Simulation summary

| compound | symmetry | system | method | remark | density of states within about 0.2 eV of the Fermi level [states/eV per atom] | spin polarisation near the Fermi level [%] | largest spin moment on one atom [μB] |
|---|---|---|---|---|---|---|---|
| V-Co compound V5Co8 | R-3m, no. 166 | (10-11) face, 11.8 Å film | BEEF-vdW | doubtful | 1.208 | -19.54 | 1.225 |
| Co-Pd-Ni compound CoPdNi5 | R3m, no. 160 | (11-20) face, 3.8 Å film | r2SCAN | - | 0.950 | -67.69 | 2.155 |